Computed values

r2SCAN+rVV10 with HSE06 band edges run on Sn(100)–bixbyite-structured In2O3(110) interface finished: φBn = -0.17 eV
r2SCAN+rVV10 with HSE06 band edges run on Ir(100)/1L SnO (remark: this method failed a lab check: a barrier's change between two contacts, against spectra) finished: φBn = 2.337 eV, φBp = 1.652 eV
r2SCAN with HSE06 band edges run on RuB2/Ge(100) interface (remark: this method failed its lab check) finished: φBn = 0.54 eV, φBp = 0.11 eV
r2SCAN with HSE06 band edges run on Hf on diamond(111) (remark: this method failed its lab check) finished: φBn = 3.98 eV, φBp = 1.32 eV
r2SCAN+rVV10 with HSE06 band edges run on Sb2AsS2(20-1) [C2/m] covered by NiAl(110) [Pm-3m] (remark: this method failed a lab check: a barrier's change between two metals on one substrate) finished: φBn = 0.52 eV, φBp = 0.09 eV
r2SCAN with HSE06 band edges run on PtZn/GaN(0001) interface (remark: this method failed its lab check) finished: φBn = 1.55 eV, φBp = 1.60 eV
r2SCAN with hybrid band edges run on GaN channel with an a-Al0.6Dy0.4O1.5 dielectric (remark: a learned potential made the glass; this method failed a lab check: barrier for electrons; 4f levels left out) finished: conduction band offset ΔEc (positive if lower in GaN) = 2.098 eV
r2SCAN+rVV10 with HSE06 band edges run on YCuS2(100) [Pnma] covered by ZrN(100) [Fm-3m] (remark: this method failed a lab check: a barrier's change between two metals on one substrate) finished: φBn = 0.24 eV, φBp = 2.42 eV
r2SCAN with HSE06 band edges run on YNi3 on AlGaN2(000-1) (remark: this method failed its lab check) finished: φBn = 2.53 eV, φBp = 1.65 eV
r2SCAN with hybrid band edges run on 1L MoSe2 channel with an a-NbO1.82N0.45 dielectric (remark: a learned potential made the glass; this method failed its lab check) finished: conduction band offset ΔEc (positive if lower in MoSe2) = -0.264 eV, valence band offset ΔEv (positive if lower in NbO1.82N0.45) = 2.208 eV
r2SCAN+rVV10 with HSE06 band edges run on RuAl(110)/1L SnSe2 (remark: the sheet didn't stay whole; this method failed a lab check: a barrier's change between two contacts, against spectra) finished: φBn = 0.358 eV, φBp = 1.077 eV
r2SCAN+rVV10 with HSE06 band edges run on Mg4Nb2O9(0001) [P-3c1] covered by LaH2(111) [Fm-3m] (remark: this method failed a lab check: a barrier's change between two metals on one substrate) finished: φBn = 1.58 eV, φBp = 3.67 eV